Computed values

Task: estimate the r2SCAN result for a (100)-oriented surface of LiTlGe7 (lithium thallium germanide) (space group P-43m).
Answer: surface energy per unit area 0.62 J/m²

Task: estimate the r2SCAN result for a (010)-oriented surface of BaCeO3 (barium cerium oxide) (space group Pnma).
Answer: surface energy per unit area 0.83 J/m²

Task: estimate the r2SCAN result for a (2-1-11)-oriented surface of MnCr2VTe6 (manganese chromium vanadium telluride) (space group P-31m).
Answer: surface energy per unit area 0.48 J/m²

Q: What does r2SCAN+rVV10 give for the (001) surface of Cs4SnTe4 (space group I-42m)?
A: The surface energy per unit area is 0.16 J/m².

Task: estimate the r2SCAN+rVV10 result for a (101)-oriented surface of Sc3Hf2Co2Pd4In2Sb3 (space group I-4m2).
Answer: surface energy per unit area 1.63 J/m²

Q: What does r2SCAN+D4 give for a (211)-oriented surface of SiF4 (space group I-43m)?
A: The surface energy per unit area is 0.11 J/m².

Task: estimate the r2SCAN result for a (21-30)-oriented surface of ScSiCN (space group P63mc).
Answer: surface energy per unit area 1.97 J/m²

Q: What does r2SCAN give for the (010) surface of Na2S5 (space group Pnma)?
A: The surface energy per unit area is 0.07 J/m².

Task: estimate the r2SCAN result for a (11-23)-oriented surface of GaCl3 (gallium chloride) (space group R-3c).
Answer: surface energy per unit area 0.15 J/m²

Q: What does r2SCAN+rVV10 give for a (010)-oriented surface of Ca2PbSnPo3Te (space group Pmmm)?
A: The surface energy per unit area is 0.37 J/m².

Q: What does r2SCAN give for a (11-21)-oriented surface of Cs3(TeO3)Cl (space group P3m1)?
A: The surface energy per unit area is 0.10 J/m².

Q: What does r2SCAN give for a (001)-oriented surface of BiNbReO6 (bismuth niobium rhenium oxide) (space group P21/c)?
A: The surface energy per unit area is 0.99 J/m².

Q: What does PBEsol give for a (101)-oriented surface of Ca4MgPdSi2 (calcium magnesium palladium silicide) (space group I4/mcm)?
A: The surface energy per unit area is 0.97 J/m².

Task: estimate the r2SCAN result for a (01-11)-oriented surface of SrMg2Sb2 (strontium magnesium antimonide) (space group P-3m1).
Answer: surface energy per unit area 0.44 J/m²

Task: estimate the r2SCAN result for the (011) surface of NaLaTc2O6 (space group Pmc21).
Answer: surface energy per unit area 1.28 J/m²

Task: estimate the r2SCAN result for a (110)-oriented surface of Cs2MnS2 (cesium manganese sulfide) (space group Ibam).
Answer: surface energy per unit area 0.18 J/m²